compound	symmetry	system	functional	remark	highest phonon wavenumber at q = 0 (without LO–TO splitting) [1/cm]
MgSnS$_{3}$	Pnma, #62	-	GGA-PBEsol	without LO-TO splitting	359
Sn3Si5	I-42m	-	SevenNet-0 (machine-learned potential)	without LO-TO splitting	407
cubic Ba2 Ir1 O6 Zn1	Fm-3m, No. 225	at 3 GPa	GGA-PBEsol	not the ground state; without LO-TO splitting	748
RbGaC2O6	R-3	on the lattice of RbAlC2O6	r2SCAN+D3(BJ)	without LO-TO splitting	1443